otherwise H-saturated Si(110) surface, band of the bend of SiH bonded to Ge and two Si (mixed with the bend of SiH bonded to three Si; 2 modes per cell) beside the reacting site before the step SiH2Cl2(g) → SiH2Cl* + Cl* (at two bonded surface atoms (bare Si and bare Ge)), slab model with a cell area of 1.3 nm² by r²SCAN+rVV10 (remark: not checked against measurements) -> IR intensity per cell with the field normal to the surface 1.7 km/mol
the reaction Ir(cod)(Cp)* → Ir(cod)* + (Cp)* on Ir(111) precovered with 7.4 O per nm², 1.61 nm² cell, cod: 1,5-cyclooctadiene by RPBE//rev-vdW-DF2 (remark: DFT didn't follow the whole path; the clean surface's value is doubtful; it binds differently on the clean surface) -> change in transition-state energy from the clean surface, with both energies relative to the gas 0.79 eV